compound & symmetry & theory & result \\
\hline
Rh4In3Ga & P4/mmm & DFT-r2SCAN & Drude plasma frequency 4.99 eV; root mean square (RMS) electron velocity on the Fermi surface 7.22 ×10⁵ m/s; product of resistivity and mean free path 16.1 ×10⁻¹⁶ Ω m²; minimum plasma energy ħω_p 4.79 eV; highest plasma frequency ω$_{p}$ in any direction 5.36 eV; figure of merit ρλ along the optimal transport axis 12.6 ×10⁻¹⁶ Ω m² \\
monoclinic Ba$_{2}$Ga$_{5}$Sn$_{3}$ & C2/c, No. 15 & DFT-r2SCAN & Drude plasma frequency 4.74 eV; root mean square (RMS) electron velocity on the Fermi surface 8.78 ×10⁵ m/s; product of resistivity and mean free path 20.7 ×10⁻¹⁶ Ω m²; minimum plasma energy ħω_p 1.95 eV; highest plasma frequency ω$_{p}$ in any direction 6.12 eV; figure of merit ρλ along the optimal transport axis 13.0 ×10⁻¹⁶ Ω m² \\
orthorhombic Sc$_{2}$ZrNiCu$_{2}$Ga$_{3}$ & Amm2, No. 38 & DFT-r2SCAN & Drude plasma frequency 3.30 eV; root mean square (RMS) electron velocity on the Fermi surface 3.84 ×10⁵ m/s; product of resistivity and mean free path 18.0 ×10⁻¹⁶ Ω m²; minimum plasma energy ħω_p 1.83 eV; highest plasma frequency ω$_{p}$ in any direction 4.95 eV; figure of merit ρλ along the optimal transport axis 8.17 ×10⁻¹⁶ Ω m² \\
orthorhombic Mg$_{6}$IrAu$_{5}$ & Cmmm, No. 65 & DFT-r2SCAN & Drude plasma frequency 6.73 eV; root mean square (RMS) electron velocity on the Fermi surface 9.72 ×10⁵ m/s; product of resistivity and mean free path 11.0 ×10⁻¹⁶ Ω m²; minimum plasma energy ħω_p 6.23 eV; highest plasma frequency ω$_{p}$ in any direction 7.01 eV; figure of merit ρλ along the optimal transport axis 10.3 ×10⁻¹⁶ Ω m² \\
monoclinic Zr$_{2}$AgIn$_{2}$ & C2/m, No. 12 & DFT-r2SCAN & Drude plasma frequency 2.75 eV; root mean square (RMS) electron velocity on the Fermi surface 3.26 ×10⁵ m/s; product of resistivity and mean free path 22.9 ×10⁻¹⁶ Ω m²; minimum plasma energy ħω_p 2.42 eV; highest plasma frequency ω$_{p}$ in any direction 3.03 eV; figure of merit ρλ along the optimal transport axis 18.8 ×10⁻¹⁶ Ω m² \\
rhombohedral CaMg$_{2}$Pd$_{4}$Sn & R-3m, No. 166 & DFT-r2SCAN & Drude plasma frequency 5.56 eV; root mean square (RMS) electron velocity on the Fermi surface 8.13 ×10⁵ m/s; product of resistivity and mean free path 13.3 ×10⁻¹⁶ Ω m²; minimum plasma energy ħω_p 4.74 eV; highest plasma frequency ω$_{p}$ in any direction 5.93 eV; figure of merit ρλ along the optimal transport axis 11.9 ×10⁻¹⁶ Ω m² \\
hexagonal Y$_{3}$Zr$_{3}$RuBi$_{2}$ & P-62m, No. 189 & r2SCAN+rVV10 & Drude plasma frequency 2.33 eV; root mean square (RMS) electron velocity on the Fermi surface 2.61 ×10⁵ m/s; product of resistivity and mean free path 25.6 ×10⁻¹⁶ Ω m²; minimum plasma energy ħω_p 1.75 eV; highest plasma frequency ω$_{p}$ in any direction 3.18 eV; figure of merit ρλ along the optimal transport axis 14.7 ×10⁻¹⁶ Ω m² \\
tetragonal Mg$_{5}$Pt$_{4}$Au & P4/mmm, No. 123 & DFT-r2SCAN & Drude plasma frequency 6.56 eV; root mean square (RMS) electron velocity on the Fermi surface 11.0 ×10⁵ m/s; product of resistivity and mean free path 13.4 ×10⁻¹⁶ Ω m²; minimum plasma energy ħω_p 6.03 eV; highest plasma frequency ω$_{p}$ in any direction 7.50 eV; figure of merit ρλ along the optimal transport axis 11.2 ×10⁻¹⁶ Ω m² \\
tetragonal Ca$_{5}$Zn$_{2}$Bi & I4/mcm, No. 140 & DFT-r2SCAN & Drude plasma frequency 2.52 eV; root mean square (RMS) electron velocity on the Fermi surface 3.22 ×10⁵ m/s; product of resistivity and mean free path 28.2 ×10⁻¹⁶ Ω m²; minimum plasma energy ħω_p 1.79 eV; highest plasma frequency ω$_{p}$ in any direction 2.82 eV; figure of merit ρλ along the optimal transport axis 23.9 ×10⁻¹⁶ Ω m² \\
hexagonal HfTi$_{5}$ & P-62m, No. 189 & DFT-r2SCAN & Drude plasma frequency 3.30 eV; root mean square (RMS) electron velocity on the Fermi surface 2.95 ×10⁵ m/s; product of resistivity and mean free path 14.2 ×10⁻¹⁶ Ω m² \\
MoGa5 & R-3c & DFT-r2SCAN & Drude plasma frequency 4.42 eV; root mean square (RMS) electron velocity on the Fermi surface 7.43 ×10⁵ m/s; product of resistivity and mean free path 19.6 ×10⁻¹⁶ Ω m²; minimum plasma energy ħω_p 4.35 eV; highest plasma frequency ω$_{p}$ in any direction 4.55 eV; figure of merit ρλ along the optimal transport axis 17.9 ×10⁻¹⁶ Ω m² \\
tetragonal Sr$_{2}$MgAg$_{3}$Zn$_{4}$ & P-4m2, No. 115 & DFT-r2SCAN & Drude plasma frequency 5.31 eV; root mean square (RMS) electron velocity on the Fermi surface 6.53 ×10⁵ m/s; product of resistivity and mean free path 12.6 ×10⁻¹⁶ Ω m²; minimum plasma energy ħω_p 4.25 eV; highest plasma frequency ω$_{p}$ in any direction 5.77 eV; figure of merit ρλ along the optimal transport axis 10.7 ×10⁻¹⁶ Ω m² \\